Computed values

Within PBEsol, Ba2CaS3 (barium calcium sulfide) (Immm) (remark: doubtful) is found to have a mean electron mass of 0.42 m_e.

Within OFR2, Ba3SrPBr5 (Imm2) (remark: doubtful: it includes the strain energy of another functional's geometry) is found to have an energy of formation of -2.19 eV/atom.

Within SCAN+rVV10, NbOI3 (C2) is found to have a calculated widest gap near the Fermi level of 0.993 eV and a calculated gap between filled and empty levels of 0.993 eV.

The (010) surface plane of Li3OsO4 (lithium osmium oxide) (C2/m) (t_film = 7.2 Å) was studied in r2SCAN (remark: not the ground state), where its largest spin moment on one atom equals 1.329 μB.

Within HSE06, the Mg-Y-Mn compound Mg14YMn (P-6m2) is found to have a density of states within about 0.4 eV of the Fermi level of 0.399 states/eV per atom, a spin polarisation near the Fermi level of -5.66 % and a largest spin moment on one atom of 4.423 μB.

A substitutional phosphorus impurity at the oxygen site (P_O) (site 1 of 2) in Mg2ScNbO6 (magnesium scandium niobium oxide) (R3) (1 out of 24) was studied in HSE06, where its lattice constant a equals 5.257 Å, its lattice constant c equals 14.23 Å, its mean distance from the doped site to its 4 nearest neighbours equals 2.411 Å and its change in volume per atom equals 4.025 %.

the Hf-Ti-Rh compound Hf5TiRh4 (P4/mmm) was studied in r2SCAN, where its energy of formation equals -0.72 eV/atom.

Within HSE06, In substituting for Ga in WNi6Ga (P4/mmm) (1 in 4) is found to have a substitution energy of 0.89 eV.

Within r2SCAN, Ga3AlP2NAs (Pm) is found to have a calculated band gap of 0.00 eV.

The neutral antimony vacancy (V_Sb) (site 6 of 6) in Ga2Al2AsSb3 (Pm) (calculated in a cell of 32 atoms) was studied in HSE06, where its calculated gap between filled and empty levels equals 0.000 eV.

Within r²SCAN+rVV10, a substitutional hafnium impurity at the vanadium site (Hf_V) in D022 VAl3 (1 out of 9) is found to have a density of states within about 0.4 eV of the Fermi level of 0.271 states/eV per atom.

The (11-20) surface plane of Mg-Sc-Pd-Cu compound MgSc4PdCu2 (R-3m) (t_film = 7.0 Å) was studied in PET-OMAD-S (machine-learned potential), where its surface energy equals 1.16 J/m2.